DFT results

gas-phase dissociative ionization e⁻ + Mo(SiMe3)F5 → Mo(SiMe3)F4 + F⁺ + 2 e⁻ by PBE0-D3(BJ)//ωB97X-D3(BJ) (remark: not checked against measurements; the neutral has a lower form) -> 0 K thermochemical limit for the reaction 20.99 eV
dissociative electron attachment to gas-phase Ru(PF3)2 forming PF3⁻ and Ru(PF3) by ωB97M-V//ωB97X-D3(BJ) (remark: not checked against measurements; a ground state's spin is unsure) -> 0 K thermochemical limit for the reaction 1.88 eV